Computed values

compound	symmetry	measured	theory	remark	energy of formation [eV/atom]
Mn2FeNbO6 (manganese iron niobium oxide)	R3	-	DFT (PBEsol)	not the ground state	-1.83
TiHfCN	P4/mmm	-	MACE-MPA-0 (machine-learned potential)	-	-1.42
CuIn5O8 (copper indium oxide)	F-43m	-	r2SCAN meta-GGA	-	-1.62
phenacite-type trigermanium tetranitride	-	Ge3N4 (phase not stated): formation enthalpy -61.9 kJ/mol (298 K)	PET-OMAD-S+D3(BJ) (machine-learned potential)	-	-0.27
Mn-Fe-Ni compound MnFe2Ni9	P4/mmm	-	PET-OMat-S (machine-learned potential)	-	-0.10
AgMnVO5 (silver manganese vanadium oxide)	Pmn21	-	PBE+U	-	-1.66
Mn2HfO4 (manganese hafnium oxide)	P4122	-	PBE+U	-	-2.86
Cs4PbSnSe6 (cesium lead tin selenide)	Cm	-	rev-vdW-DF2	doubtful: it includes the strain energy of another functional's geometry	-0.86